According to GGA-PBEsol, CeMg4NdSi4 (I4/mmm) (+2.25% [110]/[001] shear strain) has a density of states N(E) averaged over approximately EF ± 0.2 eV of 1.194 states/eV per atom, a spin polarization near the Fermi level of 65.94 %, a max. atomic spin moment ms of 3.275 μ_B, an E_strained − E_unstrained of -1.275 meV/atom and a τ of 1.017 GPa. At the HSE06 level, Ag2Au2Sn3 (Amm2) shows a calculated band gap of 0.00 eV. According to GGA-PBEsol, Ca4GaTaO8 (Cmmm) (remark: doubtful) has a directionally averaged hole effective mass (harmonic mean) of 1.429 m₀. At the SCAN0 level, N3NbSr3 (Cmcm) shows a calculated band gap of 2.44 eV.